{"formula": "cubic Y2O3", "sg": "Ia-3", "case": "Zr on Y's site next to interstitial H, charge 0, C1 symmetry, local vibrational mode: the 3rd highest of 3", "xc": "r2SCAN", "ω_harm [cm⁻¹]": 939, "harmonic vibrational frequency of the deuterated defect (H → D) [cm⁻¹]": 694}
{"formula": "Cd single atom + V_S(top) in free-standing 1T-SnS₂ monolayer", "case": "adatom arriving from the upper side, at its relaxed position", "xc": "r2SCAN+rVV10", "remark": "this method missed its lab check", "z (mid-plane of the sheet = 0) [Å]": 1.94}
{"formula": "tetragonal germanium(IV) oxide", "case": "F replacing O adjacent to an O monovacancy, charge 0, spin 1/2, about C2v symmetry, nucleus: F with 1 Ge at 1.82 Å, part of the defect, 2.18 Å from the atom with the most spin", "xc": "DD-PBE0 on HSE06 geometries", "isotropic ¹⁹F hyperfine coupling constant [MHz]": -23.2, "¹⁹F dipolar hyperfine coupling T (A∥ = A_iso + 2T) [MHz]": 57.9, "net unpaired spin inside the atomic Voronoi polyhedron [electrons]": 0.031}
{"formula": "hydroxylated cubic bixbyite In₂O₃(111) (3.4 bridging OH/nm²)", "case": "N atom (in C4H13N2OSn; bonded to 2 C and Sn; accepting an H bond from O) of the adsorbed product of the step O-Sn(NMe2)3* + H2O → O-Sn(NMe2)2(OH)* + HNMe2 (earlier: Sn(NMe2)4 binds at O-H and loses NMe2 as HNMe2), at a coverage of 0.56/nm²", "xc": "HSE06 ΔSCF on r2SCAN+rVV10 geometries", "remark": "its lab check passed, but had no case like this; the product may have lower forms", "N 1s core ionization energy (relative to the vacuum level of the surface with no adsorbate, calibrated using one experimental peak) [eV]": 402.75}
{"formula": "monoclinic hafnium(IV) oxide", "sg": "P2₁/c", "case": "Al replacing Hf adjacent to Al replacing Hf, total spin moment of 1 μB in the +1 charge state and 0 μB in the 0 charge state", "xc": "r2SCAN", "remark": "the same atoms are lower as another defect; the host also self-traps holes; such energies were too low in their lab check", "optical ionization energy (vertical) for hole detrapping from charge +1 [eV]": 1.38}
{"formula": "missing N atom near the interface of amorphous Al₂O₃ with amorphous Si₃N₄", "case": "z = 1.8 Å into a-Si₃N₄ (z = 0 at interface 2), bonding neighbors: 3 Si", "xc": "TASK", "remark": "one site in one model; the same calculation in HSE06 missed its lab check", "Fermi level above the amorphous Si₃N₄ VBM at which charge states +1 and 0 have equal formation energy [eV]": 2.40, "Fermi level above the amorphous Si₃N₄ VBM at which charge states 0 and -1 have equal formation energy [eV]": 2.65}
{"formula": "wurtzite-type ZnO with calcium substituted on 25% of the cation sites", "case": "biaxially strained (-1%) (0001) film, single Zn₃₆Ca₁₂O₄₈ SQS, coherent polarization reversal through the layered hexagonal phase", "xc": "r2SCAN+rVV10", "remark": "this method missed its lab check; real films switch at far lower fields", "intrinsic coercive field from max. dE/dP along the path, forward switching [MV/cm]": 43.5, "intrinsic switching field from the maximum slope of the energy path, backward [MV/cm]": 40.8}
{"formula": "a 5-atom Ta cluster on β-Si3N4(10-10) with 4.5 NH2 and 4.5 NH per nm²", "case": "lowest form found, unreacted with the surface", "xc": "r2SCAN+rVV10", "remark": "this method missed its lab check; may include a change of the surface itself; a much lower form may have been missed; rests on an intact structure that is metastable against reacting with the surface; the flat form may be barely stable, or a saddle; the flat form isn't level", "energy released per atom when isolated adatoms aggregate into the cluster (positive if exothermic) [eV]": 3.36, "reaction energy for cluster(N) → cluster(N−1) + isolated adatom, all adsorbed [eV]": 4.86, "formation energy per metal atom (reference: bulk metal) [eV]": 3.04, "average binding energy per atom of the supported cluster, free-atom reference (positive = bound) [eV]": 5.27, "ΔE of fission into supported clusters of size 3 and 2 [eV]": 6.01}
{"formula": "the reaction SiHI3* → SiI3* + H* on Si-terminated Mo5Si3(110)", "xc": "harmonic transition-state theory on optB88-vdW//rev-vdW-DF2", "remark": "the same calculation in rev-vdW-DF2 missed its lab check on barriers; it probably has a faster way to split; DFT didn't follow the whole path", "base-10 logarithm of the forward reaction rate constant in s⁻¹ at 200 °C": 9.4, "base-10 logarithm of the forward reaction rate constant in s⁻¹ at 300 °C": 10.0, "base-10 logarithm of the forward reaction rate constant in s⁻¹ at 400 °C": 10.3, "log10 of the reverse reaction rate per site in s⁻¹ at unit coverages and 300 °C": -3.1, "log10 of the reactive uptake coefficient per gas-surface collision at T = 300 °C": -0.2}
{"formula": "Si₃H₈ on Si-terminated Mo₃Si(110) with 5.9 I atoms per nm² preadsorbed", "case": "1.35 nm² surface supercell", "xc": "rev-vdW-DF2", "remark": "this method missed its lab check on clean surfaces; it may split as it lands; it binds differently on the clean surface", "E_ads − E_ads(clean surface), positive if weaker [eV]": 1.79}
{"formula": "gas-phase reaction HfBr(OMe)3 → Hf(OMe)3 + Br", "xc": "a collision-limit estimate on ωB97M-V//PBE0-D3(BJ)", "remark": "not checked against measurements", "maximum possible log10 k∞ at 200 °C, k∞ in s⁻¹": -31.6, "maximum possible log10 k∞ at 300 °C, k∞ in s⁻¹": -23.0, "maximum possible log10 k∞ at 400 °C, k∞ in s⁻¹": -16.9}
{"formula": "out-diffusion of H at the ferromagnetically ordered Co(0001) surface", "case": "H coverage 10.5 nm⁻² (5 per cell), least strongly bound atom, lowest-energy site at depth 2.15–4.3 Å → lowest-energy subsurface site at depth ≤ 2.15 Å, others stay on the surface", "xc": "rev-vdW-DF2", "remark": "not checked against measurements", "overall barrier height excluding zero-point energy [eV]": 0.62, "ΔE_ZPE (transition state minus initial state) [eV]": 0.02, "preexponential factor A at 300 °C [s⁻¹]": 9.3e+12}